At the PET-OMat-S (machine-learned potential) level, MnFe2B (I-4, tetragonal) shows an elastic constant C44 of 113.9 GPa, a Poisson's ratio (Hill average) of 0.252, a longitudinal speed of sound in a polycrystal of 6.319 km/s, a transverse speed of sound in a polycrystal of 3.639 km/s and an elastic Debye temperature of 571.0 K.
According to r2SCAN, ScVO4 (P2/c, monoclinic) has a shortest distance between two atoms of 1.706 Å.
According to r2SCAN-L, Nb3Ir (Pm-3n) has a density of states within about 0.4 eV of the Fermi level of 0.748 states/eV per atom.
According to r2SCAN, MnIr3Al2 (P-3m1) has an elastic constant C13 of 137.8 GPa, an elastic constant C33 of 435.4 GPa, an elastic constant C44 of 117.2 GPa, a largest spin moment on one atom of 3.832 μB, a Poisson's ratio (Hill average) of 0.277 and a longitudinal speed of sound in a polycrystal of 5.401 km/s.
According to r2SCAN, a sheet of MnPt3O8 has a calculated widest gap near the Fermi level of 1.661 eV and a calculated gap between filled and empty levels of 1.661 eV.
At the PBEsol level, the ZrNb2Mo2 (001) surface (Cmcm, orthorhombic) (slab thickness = 4.7 Å) shows a surface energy of 2.4 J/m².
According to HSE06, YNi3Zn2 (Cmmm, orthorhombic) has a density of states within about 0.4 eV of the Fermi level of 0.430 states/eV per atom.
According to PBEsol, the v_Ti× defect (site 2 of 2) in Ti4C2AsP (P-6m2, hexagonal) (32 atoms/cell) has a density of states within about 0.4 eV of the Fermi level of 0.484 states/eV per atom.
According to r2SCAN, the Bi_Te defect (next to 4 Hg) in Hg3ZnSeTe3 (R3m, rhombohedral) (1 out of 12) has a lattice constant a of 4.484 Å, a lattice constant c of 44.59 Å, a mean distance from the doped site to its 4 nearest neighbours of 2.809 Å and a change in volume per atom of 0.169 %.
At the vdW-DF level, the La_i× defect in LaZrGe (P4/nmm, tetragonal) (24-atom simulation cell, with respect to the elemental phases) (remark: doubtful: it includes the strain energy of another functional's geometry) shows a formation energy of 2.9 eV.
At the AM05 level, the B_Sb× defect in B4PAs2Sb (R3m, rhombohedral) (32-atom simulation cell, with respect to the elemental phases) (remark: doubtful: it includes the strain energy of another functional's geometry) shows a formation energy of 1.1 eV.
At the HISS level, the v_S× defect (site 1 of 4) in In5S7 (C2/m, monoclinic) (36 atoms/cell) shows a density of states within about 0.4 eV of the Fermi level of 0.122 states/eV per atom.